First-principles data

- Ni (Fm-3m), (110) surface, 13.5 Å film: PBEsol mean nearest-neighbour distance 2.398 angstrom, height difference between the highest and lowest nuclei in the film 12.04 angstrom, closest atom–atom distance 2.353 angstrom
- (010) HfZr$_{2}$N$_{3}$ surface (C2/m), 4.8 Å thick film: PBEsol mean nearest-neighbour distance 2.204 angstrom, height difference between the highest and lowest nuclei in the film 3.090 angstrom, closest atom–atom distance 2.160 angstrom
- (001) CoNiGeSi surface (P2$_{1}$/m), 17.5 Å thick film: PBEsol mean nearest-neighbour distance 2.285 angstrom, height difference between the highest and lowest nuclei in the film 16.33 angstrom, closest atom–atom distance 2.266 angstrom
- Ga4AlAs5 (Cm), (010) surface, 8.0 Å film: LDA mean nearest-neighbour distance 2.422 angstrom, height difference between the highest and lowest nuclei in the film 6.503 angstrom, closest atom–atom distance 2.409 angstrom
- (001) monoclinic gallium sesquioxide surface, 11.3 Å thick film: r2SCAN mean nearest-neighbour distance 1.843 angstrom, height difference between the highest and lowest nuclei in the film 10.35 angstrom, closest atom–atom distance 1.786 angstrom
- (111) MgZr$_{3}$ surface (Pm-3m), 7.7 Å thick film: PBEsol mean nearest-neighbour distance 3.033 angstrom, height difference between the highest and lowest nuclei in the film 5.304 angstrom, closest atom–atom distance 3.002 angstrom
- CdSn$_{5}$O$_{6}$ (Pm), two-dimensional (2D) nanosheet, 1L nanosheet: PBE+D3(BJ) mean nearest-neighbour distance 2.180 angstrom, thickness between the outermost atoms 2.381 angstrom, a-axis length 4.181 angstrom, unit cell dimension b 10.75 angstrom
- CdSnSb2, (11-20) film, about 7 Å thick (on the ordered crystal's own axes), with P for the outermost Sb: PBE mean nearest-neighbour distance 2.679 angstrom, thickness between the outermost atoms 4.915 angstrom, minimum distance d$_{min}$ from a substitution site to any atom in the rest of the slab 2.482 angstrom
- (100) TiTaGe$_{2}$Si$_{2}$ surface (C2), 8.5 Å thick film: PBEsol mean nearest-neighbour distance 2.555 angstrom, height difference between the highest and lowest nuclei in the film 6.770 angstrom, closest atom–atom distance 2.522 angstrom
- delta′-NbN (P63/mmc), (10-10) surface, 10.3 Å film: PBE mean nearest-neighbour distance 2.172 angstrom, height difference between the highest and lowest nuclei in the film 9.084 angstrom, closest atom–atom distance 2.136 angstrom
- (100) Ga$_{2}$AlAsSb$_{2}$ surface (I-4m2), 10.7 Å thick film: PBEsol mean nearest-neighbour distance 2.730 angstrom, height difference between the highest and lowest nuclei in the film 9.095 angstrom, closest atom–atom distance 2.609 angstrom
- (10-10) ZrSiC$_{2}$ surface (P6$_{3}$mc), 5.9 Å thick film: PBE mean nearest-neighbour distance 1.952 angstrom, height difference between the highest and lowest nuclei in the film 5.266 angstrom, closest atom–atom distance 1.795 angstrom
- Bi$_{2}$SbGaTe$_{6}$ (Cm), two-dimensional (2D) nanosheet, 1L nanosheet: rev-vdW-DF2 mean nearest-neighbour distance 2.928 angstrom, thickness between the outermost atoms 7.662 angstrom, a-axis length 4.242 angstrom, unit cell dimension b 7.431 angstrom
- ScNbSi2 (Pmc21), (010) surface, 5.2 Å film: PBE mean nearest-neighbour distance 2.534 angstrom, height difference between the highest and lowest nuclei in the film 4.302 angstrom, closest atom–atom distance 2.402 angstrom
- (11-20) 2H-aluminum monophosphide surface, 9.7 Å thick film: PBEsol mean nearest-neighbour distance 2.336 angstrom, height difference between the highest and lowest nuclei in the film 8.054 angstrom, closest atom–atom distance 2.298 angstrom
- (11-20) TaAl surface (P-6m2), 5.9 Å thick film: PBE mean nearest-neighbour distance 2.753 angstrom, height difference between the highest and lowest nuclei in the film 4.137 angstrom, closest atom–atom distance 2.722 angstrom
- (001) fcc cobalt metal surface, 5.2 Å thick film: PBEsol mean nearest-neighbour distance 2.422 angstrom, height difference between the highest and lowest nuclei in the film 3.389 angstrom, closest atom–atom distance 2.422 angstrom
- (0001) α-quartz silicon(IV) oxide surface (P3$_{2}$21), 18.4 Å thick film: PBE (remark: doubtful) mean nearest-neighbour distance 1.622 angstrom
- molybdenum hemicarbide (Mo$_{2}$C) (Pbcn), (001) facet, 5.2 Å thick film: PBEsol mean nearest-neighbour distance 2.054 angstrom, height difference between the highest and lowest nuclei in the film 3.739 angstrom, closest atom–atom distance 2.052 angstrom
- (100) CaBGeP surface (P4/nmm), 10.0 Å thick film: PBEsol mean nearest-neighbour distance 2.195 angstrom, height difference between the highest and lowest nuclei in the film 8.369 angstrom, closest atom–atom distance 1.817 angstrom
- (11-20) Fe$_{2}$AsI surface (P-6m2), 5.6 Å thick film: PBEsol mean nearest-neighbour distance 2.355 angstrom, height difference between the highest and lowest nuclei in the film 5.767 angstrom, closest atom–atom distance 2.120 angstrom
- (10-10) PtPb surface (P6$_{3}$/mmc), 7.6 Å thick film: PBE mean nearest-neighbour distance 2.789 angstrom, height difference between the highest and lowest nuclei in the film 6.061 angstrom, closest atom–atom distance 2.720 angstrom
- NiWO4 (P2/c), (001) surface, 5.0 Å film: PBE mean nearest-neighbour distance 1.817 angstrom, height difference between the highest and lowest nuclei in the film 4.282 angstrom, closest atom–atom distance 1.798 angstrom
- W3S5Se (Cm), sheet, 1 layer: PBE+D3(BJ) mean nearest-neighbour distance 2.422 angstrom, thickness between the outermost atoms 3.333 angstrom, a-axis length 3.179 angstrom, unit cell dimension b 16.50 angstrom